| Crystal | Space group | Theory | Result |
|---|---|---|---|
| Ir2 La1 Sb1 Sn1 | P4/nmm, tetragonal | r²SCAN | resistivity times mean free path along worst axis 87.7 ×10⁻¹⁶ Ω m² |
| Ca11Re4O24 | I41 | r²SCAN | resistivity times mean free path along worst axis 332 ×10⁻¹⁶ Ω m²; spin polarisation of current 94 % |
| Ge2 Ru3 Si1 Y3 | P-62m, hexagonal | r²SCAN | resistivity times mean free path along worst axis 206 ×10⁻¹⁶ Ω m² |
| Li1 Na1 S4 Sn2 | Fmm2, orthorhombic | r²SCAN | resistivity times mean free path along worst axis 111 ×10⁻¹⁶ Ω m² |
| As2 Mn1 Rh1 | Pmc21, orthorhombic | r²SCAN | resistivity times mean free path along worst axis 34.8 ×10⁻¹⁶ Ω m² |
| Au1 Sb4 Te7 | P-3m1, trigonal | r²SCAN+rVV10 | resistivity times mean free path along worst axis 139 ×10⁻¹⁶ Ω m² |
| Ni2H | P-3m1 | r²SCAN | resistivity times mean free path along worst axis 10.2 ×10⁻¹⁶ Ω m² |
| Ge2 Rh1 V5 | P-4m2, tetragonal | r²SCAN | resistivity times mean free path along worst axis 12.3 ×10⁻¹⁶ Ω m² |
| Au2 Mg1 Sr1 Zn1 | I-4m2, tetragonal | r²SCAN | resistivity times mean free path along worst axis 19.9 ×10⁻¹⁶ Ω m² |
| BaAu2Zn | Pnma | r²SCAN | resistivity times mean free path along worst axis 29.2 ×10⁻¹⁶ Ω m² |
| Ta2 W1 | P-3m1, trigonal | r²SCAN | resistivity times mean free path along worst axis 7.07 ×10⁻¹⁶ Ω m² |
| Au1 Pd8 Se2 | Cm, monoclinic | r²SCAN | resistivity times mean free path along worst axis 20.0 ×10⁻¹⁶ Ω m² |
| Ca1 Ir2 Zn3 | P6/mmm, hexagonal | r²SCAN | resistivity times mean free path along worst axis 34.1 ×10⁻¹⁶ Ω m² |
| Al5 Fe2 Zr1 | Cmme, orthorhombic | r²SCAN | resistivity times mean free path along worst axis 45.1 ×10⁻¹⁶ Ω m² |
| Au3Sn2Bi2 | C2/m | r²SCAN+rVV10 | resistivity times mean free path along worst axis 20.7 ×10⁻¹⁶ Ω m² |
| Fe5 Sn1 | C2/m, monoclinic | r²SCAN | resistivity times mean free path along worst axis 13.1 ×10⁻¹⁶ Ω m²; spin polarisation of current 61 % |
| Ca1 Ge2 Zn1 | P21/m, monoclinic | r²SCAN | resistivity times mean free path along worst axis 41.1 ×10⁻¹⁶ Ω m² |
| Co1 Hf3 Te2 Y3 | P-62m, hexagonal | r²SCAN | resistivity times mean free path along worst axis 57.4 ×10⁻¹⁶ Ω m² |
| Cu2 Nb1 Zn1 | P4/mmm, tetragonal | r²SCAN | resistivity times mean free path along worst axis 11.4 ×10⁻¹⁶ Ω m² |
| Cu1 Pd6 Sc1 | P4/mmm, tetragonal | r²SCAN | resistivity times mean free path along worst axis 12.1 ×10⁻¹⁶ Ω m² |
| Cu3 In2 Pd3 | Pmmm, orthorhombic | r²SCAN | resistivity times mean free path along worst axis 16.5 ×10⁻¹⁶ Ω m² |
| Sr2YNi9 | R-3m | r²SCAN | resistivity times mean free path along worst axis 25.9 ×10⁻¹⁶ Ω m²; spin polarisation of current 0.0 % |
| Ba1 Bi2 In1 Zn1 | C2/m, monoclinic | r²SCAN+rVV10 | resistivity times mean free path along worst axis 179 ×10⁻¹⁶ Ω m² |
| Al2 Au1 Pd1 Ti2 | P-6m2, hexagonal | r²SCAN | resistivity times mean free path along worst axis 22.3 ×10⁻¹⁶ Ω m²; spin polarisation of current -42 % |